Computed values

When rock salt Al0.75Sc0.25N with Zn on 12.5% of the cation sites and compensating vacancies on 4.17% of the N sites (stress-free, one quasi-random Al30Sc12Zn6N46 cell) is calculated with PBEsol (remark: the same calculation in r2SCAN+rVV10 missed its lab check), the relative energy (wurtzite phase = 0) is 44.9 meV per formula unit.

We ran r2SCAN on Y-substituted Al0.67Sc0.33N in the rocksalt structure (Y cation-site fraction 8.33%) (stress-free, one quasi-random Al28Sc16Y4N48 cell) (remark: the same calculation in r2SCAN+rVV10 missed its lab check) and found that its relative energy (wurtzite phase = 0) is 170.9 meV per formula unit.

When B+Y co-substituted AlN in the zinc blende structure (cation site fractions: B 12.5%, Y 12.5%) (stress-free, one quasi-random Al36B6Y6N48 cell) is calculated with LDA (remark: not checked against measurements), the relative energy (wurtzite phase = 0) is 45.3 meV per formula unit.

When AlN with dual cation substitution by Ca (16.7%) and Si (16.7%) in the layered-hexagonal (h-BN-type) phase, layers held planar (stress-free, one quasi-random Al32Ca8Si8N48 cell) is calculated with PBEsol (remark: not checked against measurements), the relative energy (wurtzite phase = 0) is 263.8 meV per formula unit.

When Zn+Nb co-substituted GaN in the zinc blende structure (cation site fractions: Zn 16.7%, Nb 8.33%) (stress-free, one quasi-random Ga36Zn8Nb4N48 cell) is calculated with r2SCAN (remark: not checked against measurements), the relative energy (wurtzite phase = 0) is 61.0 meV per formula unit.

When Ca-doped layered hexagonal ZnO (4.17% of cation sites, layers held flat) (stress-free, one quasi-random Zn46Ca2O48 cell) is calculated with LDA (remark: not checked against measurements), the relative energy (wurtzite phase = 0) is 114.9 meV per formula unit.

When B-substituted AlN in the rocksalt structure (B cation-site fraction 8.33%) (stress-free, one quasi-random Al44B4N48 cell) is calculated with HSE06 on r2SCAN+rVV10 geometries (remark: the same calculation in r2SCAN+rVV10 missed its lab check), the relative energy (wurtzite phase = 0) is 371.5 meV per formula unit.

We ran r2SCAN+rVV10 on zinc blende AlN with Er on 33.3% of the cation sites (stress-free, one quasi-random Al32Er16N48 cell) (remark: not checked against measurements) and found that its relative energy (wurtzite phase = 0) is 97.4 meV per formula unit.

When Dy-doped layered hexagonal AlN (33.3% of cation sites, layers held flat) (stress-free, one quasi-random Al32Dy16N48 cell) is calculated with PBEsol (remark: not checked against measurements), the relative energy (wurtzite phase = 0) is 184.2 meV per formula unit.

When Yb-doped layered hexagonal AlN (25% of cation sites, layers held flat) (stress-free, one quasi-random Al36Yb12N48 cell) is calculated with PBEsol (remark: not checked against measurements), the relative energy (wurtzite phase = 0) is 164.5 meV per formula unit.

When layered hexagonal GaN, held flat, with Hf substituted on 6.25% of cation sites and 2.08% of cation sites left vacant for charge compensation (stress-free, one quasi-random Ga44Hf3N48 cell) is calculated with PBEsol (remark: not checked against measurements), the relative energy (wurtzite phase = 0) is 361.9 meV per formula unit.

When GaN with dual cation substitution by Li (12.5%) and Nb (12.5%) in the layered-hexagonal (h-BN-type) phase, layers held planar (stress-free, one quasi-random Ga36Li6Nb6N48 cell) is calculated with r2SCAN+rVV10 (remark: not checked against measurements), the relative energy (wurtzite phase = 0) is 198.0 meV per formula unit.